Simulation summary

| Compound | Space group | Method | Result |
|---|---|---|---|
| rhombohedral Fe<sub>2</sub>Ca<sub>7</sub>O<sub>10</sub> | R-3m, no. 166 | DFT (r2SCAN) | magnetic moment 0.0 μB per atom |
| cubic CoReTaGe | F-43m, no. 216 | DFT (r2SCAN) | largest atomic moment 1.36 μB; magnetisation 0.00 T; size of the spin polarisation at Fermi level 0.0 %; lead of parallel spins over the best other order -2 meV per magnetic atom |